With r2SCAN-D4/SMD//B3LYP-D4 with 12 explicit outer waters, we obtain for the reaction [MoO2(C6H5O2)2] + H2O ⇌ [MoO2(C6H4O2)(C6H5O2)(H2O)]⁻ + H⁺ in aqueous solution (ligand, in any protonation state: catecholate) (remark: the same calculation in ωB97M-V/SMD missed its lab check; the method's mean absolute error on like measurements is 2.6 log units) a negative base-10 logarithm of the acid dissociation constant at 25 °C of 0.6.

Calculations on a Ga atom (bonded to 5 O at 1.88 to 2.05 Å) in amorphous In-Ga-O with In:Ga = 3:1 (defect-free, quenched sample 6) with r²SCAN (remark: such values missed their lab check; a learned potential made the glass; the sign means little, as η is near 1) yield a ⁷¹Ga QCC (C_Q) of -19.8 MHz and an asymmetry ηQ of the quadrupole coupling tensor of 0.96.

Calculations on an O atom (bonded to 1 Ga and 3 Zn; 3.30 Å from the defect) at an O vacancy (charge +2; the missing O was bonded to 2 Ga and 1 Zn; nearest metals Ga at 1.7 Å, Ga at 2.3 Å, Zn at 2.5 Å, Ga at 3.4 Å and Zn at 3.7 Å) in amorphous InGaZnO_x (In/Ga/Zn molar ratio 2/3/1) with r²SCAN (remark: not checked against measurements; a learned potential made the glass; includes a lasting rearrangement of the glass; without the cell's charged background, about 0.2 eV higher per unit of positive charge; with the core hole its sign may differ) yield an initial-state ΔBE(O 1s) vs. the O mean in the defect-free film of 0.58 eV and an O 1s BE shift (initial state only, same atom, defective minus pristine) of -0.02 eV.

Calculations on Na(Pb) in clausthalite (PbSe) with HSE06 yield a dNN(Na–Se) at q = -1 of 3.07 Å and a Δr(Na) from the lattice site, q = -1 of 0.00 Å.

With r2SCAN with a full core hole, we obtain for an O atom (neighbours Ga at 1.86 Å (which has 4 O), In at 2.06 Å (5 O), In at 2.21 Å (6 O)) in amorphous InGaZnO4 (defect-free, quenched sample 8, rearranged to a lower form, 1 eV broadening, energy scale calibrated to ZnO's measured peak) (remark: such values missed their lab check; a learned potential made the glass) an onset energy of the oxygen K-edge NEXAFS spectrum at the 0.25 Mb level of 531.38 eV, a centroid energy of the O K-edge absorption spectrum between 528 and 548 eV of 538.66 eV, an O K-edge NEXAFS peak position (1st of 3) of 532.9 eV, a photon energy of O K-edge absorption peak 2 of 3 of 537.9 eV and an O K-edge photoabsorption peak location (no. 3 of 3) of 546.2 eV.

Calculations on F on O's site next to Ge on Y's site in cubic Y2O3 (Ia-3) (in its lowest form at each charge) with HSE06 (remark: not checked against measurements) yield a relaxation volume in charge state 0 of 5.3 Å^3, a (dE_f/dε_∥)_min over orientations, (001) biaxial strain, tension positive, q = 0 of -59 meV/%, a maximum dE_f/dε over defect orientations for biaxial tensile strain in the (001) plane, charge state 0 of -33 meV/%, a minimum ∂E_form/∂ε over orientations, uniaxial tension along [110] with lateral relaxation, charge state 0 of -42 meV/% and a strain derivative of the defect formation energy for uniaxial stress along [110] (tensile strain positive), charge state 0, maximum over defect orientations of -3 meV/%.

With r2SCAN + T-matrix and Boltzmann transport, we obtain for Sb on Zn's site in ZnTe (F-43m) (charge +1, no free-carrier scattering, 1e20 defects/cm³) (remark: this method missed its lab check on dopants that give free carriers; the defect's scattering is probably a little low) a κL reduction at 300 K of 59 % and an additional thermal resistivity at 300 K of 80 m K/kW.

With r2SCAN+rVV10 on rescaled rev-vdW-DF2 geometries, we obtain for H substituted for one Mo atom 0.1 Å beneath the Mo/Si-terminated tetragonal MoSi2(110) surface (H sits at the side of the vacancy, whose formation is included) (remark: the same calculation in rev-vdW-DF2 missed its lab check on pure metals) an E_sub(H_Mo), references ½ H2 gas and solid Mo of 1.52 eV and a segregation energy relative to the equivalent site 4.6 Å below the surface (negative if this site is favored) of -3.09 eV.